Q: What does r²SCAN+SOC give for a substitutional Ca impurity at the Ba site (CaBa) in BaZn₂ (space group Imma) (on 1 of 8 sublattice sites)?
A: The near-Fermi-level density of states (DOS, window half-width ≈ 0.4 eV) is 0.623 states/eV per atom.